Computed values

B3LYP-D4/C-PCM with no outer waters gives [Cu(CH2N5)(H2O)5]⁺ dissolved in water (octahedral, doublet, ligand bound by 1 ring N; ligand, in any protonation state: 5-aminotetrazolate) a Cu–N(ring) distance of 1.963 Å, a distance from Cu to the nearest coordinated water oxygen of 2.018 Å and a greatest copper–oxygen bond length to an aqua ligand of 2.377 Å.